Task: estimate the LAK with a full core hole on r2SCAN geometries result for an O atom (neighbours Zn at 1.84 Å (which has 3 O), Zn at 1.96 Å (4 O), Zn at 1.96 Å (4 O), Zn at 2.21 Å (5 O)) in amorphous oxide of In and Zn in the atomic ratio 1:5 (sample 6, generated by quenching, no defect introduced, smeared by 1 eV, energy axis anchored to the peak position measured for ZnO) (remark: such values missed their lab check; a learned potential made the glass).
Answer: photon energy at which the O K-edge absorption cross section first reaches 0.25 Mb 531.73 eV, centroid energy of the O K-edge absorption spectrum between 528 and 548 eV 538.96 eV, position of the 1st of 2 absorption peaks at the O K edge 534.4 eV and energy of the 2nd of 2 peaks in the O K-edge XANES 544.0 eV

Q: What does LAK with a full core hole on r2SCAN geometries give for an O atom (neighbours Ga at 1.91 Å (which has 5 O), In at 2.07 Å (5 O), In at 2.15 Å (7 O)) in amorphous oxide of In and Ga in the atomic ratio 1:2 (sample 3, generated by quenching, no defect introduced, smeared by 1 eV, energy axis anchored to the peak position measured for ZnO) (remark: such values missed their lab check; a learned potential made the glass)?
A: The photon energy at which the O K-edge absorption cross section first reaches 0.25 Mb is 531.77 eV, the centroid energy of the O K-edge absorption spectrum between 528 and 548 eV is 538.69 eV, the position of the 1st of 3 absorption peaks at the O K edge is 533.4 eV, the energy of the 2nd of 3 peaks in the O K-edge XANES is 536.3 eV and the energy of the 3rd of 3 absorption maxima at the oxygen K edge is 538.2 eV.

Task: estimate the r2SCAN with a full core hole result for an O atom (neighbours Zn at 1.92 Å (which has 4 O), Zn at 1.93 Å (4 O), Zn at 1.95 Å (5 O), Zn at 2.07 Å (5 O)) in amorphous oxide of Ga and Zn in the atomic ratio 1:2 (sample 6, generated by quenching, no defect introduced, smeared by 1 eV, energy axis anchored to the peak position measured for ZnO) (remark: such values missed their lab check; a learned potential made the glass).
Answer: photon energy at which the O K-edge absorption cross section first reaches 0.25 Mb 532.17 eV, centroid energy of the O K-edge absorption spectrum between 528 and 548 eV 538.82 eV, position of the 1st of 3 absorption peaks at the O K edge 534.4 eV, energy of the 2nd of 3 peaks in the O K-edge XANES 537.7 eV and energy of the 3rd of 3 absorption maxima at the oxygen K edge 543.4 eV

Task: estimate the r2SCAN with half a core hole result for a hydroxyl's O at interstitial H (charge +1) in low-density amorphous InGaZnO₄ (4.75 g/cm³) (remark: such values missed their lab check; a learned potential made the glass; some sites aren't minima in HSE06; some sites include a lasting rearrangement of the glass).
Answer: mean O K-edge absorption onset over 33 sites (cross-section threshold 0.25 Mb, 1 eV broadening, calibrated to the measured ZnO peak) 533.64 eV, lowest site-resolved O K-edge NEXAFS onset (33 sites, threshold of 0.25 Mb, spectra broadened by 1 eV and calibrated to the experimental peak of ZnO) 532.46 eV, maximum O K-edge absorption onset over 33 sites (cross-section threshold 0.25 Mb, 1 eV broadening, calibrated to the measured ZnO peak) 535.02 eV, standard deviation (1σ) of the O K-edge absorption onset over 33 sites 0.54 eV, ⟨E_onset⟩ of O K-edge XAS over the 4 sites bound to 1 Ga and 1 Zn (σ = 0.25 Mb, 1 eV smearing, energy scale set by the measured ZnO peak) 534.00 eV and O K-edge onset for O bonded to 2 In (σ = 0.25 Mb, 1 eV broadening, calibrated to expt. ZnO peak, avg. of 4 sites) 533.03 eV